Calculated properties

compound	space group	system	theory	remark	result
Hf2Ti7C6	#1	-	PBEsol	-	volume 12.5 Å³/atom
NbCu6Al5	#65	-	PET-MAD-S 1.6 (machine-learned potential)	doubtful: it relaxed to a cell whose proportions differ from the given one's by over 8%	formation energy -0.16 eV/atom
Zr3Ti3Ga2	#187	-	MACE-MPA-0 (machine-learned potential)	-	volume 18.5 Å³/atom
PtPdSb4	#227	-	r2SCAN	-	density 9.137 g/cm³; mean distance to the nearest neighbour 2.853 Å; lattice constant a 13.19 Å
Sn3Si3N8	#5	uniaxial [001] strain of +1%	evGW0@r2SCAN	-	theoretical band gap 2.96 eV
Ga2S2Te	R-3m	-3% biaxial strain in the (0001) plane	HSE06+D3(BJ)	-	density of states within about 0.2 eV of the Fermi level 0.180 states/eV per atom
LiSb3O4Br2	#38	-	PBEsol	-	volume 17.1 Å³/atom
MnGeF4	C2/c	-	PBEsol	-	lowest optical phonon at the zone centre (negative if imaginary) -122.2 cm⁻¹
HfV2TiN2	#6	-	SevenNet-l3i5 (machine-learned potential)	doubtful: it relaxed to a cell whose proportions differ from the given one's by over 8%	shear modulus (Hill average) 82.45 GPa; Young's modulus (Hill average) 220.1 GPa; Poisson's ratio (Hill average) 0.335; longitudinal speed of sound in a polycrystal 6.384 km/s; transverse speed of sound in a polycrystal 3.182 km/s; elastic Debye temperature 462.9 K
marcasite FeS2	Pnnm	-	PBEsol	-	mean electron effective mass 1.47 m_e
Ca6SO2I6	#162	-	r2SCAN+D3(BJ)-ATM	-	volume 28.7 Å³/atom
VNi2Si3	#122	-	r2SCAN	-	density of states within about 0.4 eV of the Fermi level 0.433 states/eV per atom; spin polarisation near the Fermi level 58.77 %; largest spin moment on one atom 0.900 μB; energy relative to the P-4m2 order -9.414 meV/atom
SrRuTeO6	#149	-2.25% isotropic strain within the (0001) plane	r2SCAN	-	theoretical band gap 0.33 eV
RhAgNiAl5	#156	2 GPa	PBEsol	-	volume 14.8 Å³/atom
KYZnCl6	P312	-	r2SCAN	-	theoretical band gap 4.93 eV
Ca2CdAuZn4	#6	-	r2SCAN	-	formation energy -0.36 eV/atom
Cs2TlRhCl6	#225	-	r2SCAN	-	bulk modulus 24 GPa
AgFe2SbTe4	Aem2	+2.4% biaxial strain in the (001) plane, other dimensions held	PBEsol	-	density of states within about 0.4 eV of the Fermi level 0.805 states/eV per atom; spin polarisation near the Fermi level 2.15 %; largest spin moment on one atom 2.821 μB; energy relative to the unstrained cell 9.273 meV/atom; mean in-plane stress, positive in tension 2.024 GPa
Pd3Au2Ga2	#12	-3% [001] uniaxial strain, lateral dimensions fixed	PET-OMAD-S (machine-learned potential)	-	energy relative to the unstrained cell 8.799 meV/atom; uniaxial stress, positive in tension -6.330 GPa
Sn2Cd3Se2Te3	#12	-	PET-OMAD-S (machine-learned potential)	without LO-TO splitting	highest zone-center phonon frequency 133 cm-1
SnCd3SeTe3	#38	-	PET-MAD-S 1.6 (machine-learned potential)	-	bulk modulus 34 GPa
Rb3Na3Cd6AsP5	#157	-	PBEsol	-	volume 25.5 Å³/atom
Sn8S4SeTe3	#12	-	GAM	-	formation energy -0.23 eV/atom
Mn2CoNi4	#44	-	HSE06	-	net magnetic moment 1.76 μB/atom